{"formula": "monoclinic Ni₂N₃O₃F₇", "sg": "Cm", "xc": "r2SCAN+rVV10", "enthalpy of formation [eV atom⁻¹]": -1.21}
{"formula": "tetragonal PtTi₂O₆", "sg": "P4₂/mnm", "xc": "r2SCAN meta-GGA", "enthalpy of formation [eV atom⁻¹]": -2.40}
{"formula": "rhombohedral CoGaO₃", "sg": "R3c", "case": "treated as non-magnetic", "xc": "r2SCAN+U", "mass density [g/cm³]": 6.48}
{"formula": "orthorhombic Mg₂HfV₂O₆", "sg": "Pnma", "xc": "r2SCAN+U", "average volume per atom [Å3/atom]": 10.7}
{"formula": "monoclinic MoCoPd₃P₅", "sg": "P2₁", "xc": "r2SCAN+rVV10", "net magnetic moment μ [μ_B/atom]": 0.00}
{"formula": "rhombohedral Ti₂NbC₂", "sg": "R3̄m", "xc": "r2SCAN meta-GGA", "mass density [g/cm³]": 5.67, "E_hull (compound itself excluded from the hull) [meV atom⁻¹]": 62, "cohesive energy E_c [eV atom⁻¹]": 6.98, "Fermi-level density of states [per eV per atom]": 0.48}
{"formula": "rhombohedral Tl₃PbNi₄O₁₄", "sg": "R3̄m", "xc": "r2SCAN meta-GGA", "calculated VBM–CBM gap [eV]": 0.33}
{"formula": "hexagonal ThMn₂Al₃(112̄1) surface", "sg": "P6/mmm", "xc": "r2SCAN meta-GGA", "work function φ [eV]": 4.03}
{"formula": "rhombohedral KBe₂TaO₅", "sg": "R3m", "xc": "r2SCAN meta-GGA", "enthalpy of formation [eV atom⁻¹]": -2.83}
{"formula": "tetragonal VNiC", "sg": "P4/nmm", "xc": "r2SCAN meta-GGA", "average volume per atom [Å3/atom]": 9.8}
{"formula": "cubic Sc₂NiPt", "sg": "Fm3̄m", "xc": "r2SCAN meta-GGA", "mass density [g/cm³]": 8.54, "E_hull (compound itself excluded from the hull) [meV atom⁻¹]": 1, "cohesive energy E_c [eV atom⁻¹]": 5.49, "Fermi-level density of states [per eV per atom]": 0.61}
{"formula": "Cu2NiCl6", "sg": "C2/m", "xc": "r2SCAN+U", "mass density [g/cm³]": 3.36, "E_hull (compound itself excluded from the hull) [meV atom⁻¹]": 26}
{"formula": "tetragonal Mn₄WO₅", "sg": "I4/m", "xc": "r2SCAN+U", "enthalpy of formation [eV atom⁻¹]": -1.59}
{"formula": "monoclinic Sr₄CoFeN₄", "sg": "P2₁/m", "xc": "r2SCAN meta-GGA", "maximum local magnetic moment [μ_B]": 2.10, "μ_0M [T]": 0.00, "energetic preference for ferromagnetism over the lowest-lying alternative ordering [meV per magnetic atom]": -193}
{"formula": "tetragonal SnSe₃", "sg": "I4/mmm", "xc": "r2SCAN+rVV10", "calculated VBM–CBM gap [eV]": 0.00}
{"formula": "Ba2Mn(OH)6", "sg": "P21/c", "xc": "r2SCAN+U", "enthalpy of formation [eV atom⁻¹]": -1.84}
{"formula": "W4Fe2Ge", "sg": "Pnma", "xc": "r2SCAN meta-GGA", "mass density [g/cm³]": 15.34, "E_hull (compound itself excluded from the hull) [meV atom⁻¹]": 134, "cohesive energy E_c [eV atom⁻¹]": 6.33, "Fermi-level density of states [per eV per atom]": 0.55}
{"formula": "triclinic (NH₄)₂Rb₃Al₄TaF₂₂", "sg": "P1", "xc": "HSE06 hybrid DFT", "E_hull (compound itself excluded from the hull) [meV atom⁻¹]": 24}
{"formula": "MnInO(AsO4)", "sg": "C2/c", "xc": "r2SCAN meta-GGA", "average volume per atom [Å3/atom]": 13.4}
{"formula": "orthorhombic Sc₂Mn₃Co", "sg": "Cmcm", "case": "double counting: fixed, bands: pbesol, kelvin: 600", "xc": "PBEsol+DMFT at 600 K with a fixed double counting, paramagnetic", "band gap of the paramagnetic state from DMFT [eV]": 0.0, "maximum persistent local magnetic moment along one axis in the paramagnetic state (DMFT) [μ_B]": 2.13, "maximum root-mean-square z component of the instantaneous local moment in DMFT [μ_B]": 2.83}
{"formula": "Lu2Zn2O5", "sg": "C2/m", "xc": "r2SCAN meta-GGA", "mass density [g/cm³]": 7.92, "E_hull (compound itself excluded from the hull) [meV atom⁻¹]": 70, "cohesive energy E_c [eV atom⁻¹]": 5.67}
{"formula": "SrOs2O6", "sg": "R32", "xc": "r2SCAN meta-GGA", "net magnetic moment μ [μ_B/atom]": 0.00}
{"formula": "rhombohedral Rh₄Zn₃Sn", "sg": "R3̄m", "xc": "r2SCAN meta-GGA", "enthalpy of formation [eV atom⁻¹]": -0.52}
{"formula": "tetragonal AlSi₆", "sg": "I4₁/amd", "xc": "r2SCAN meta-GGA", "enthalpy of formation [eV atom⁻¹]": 0.11}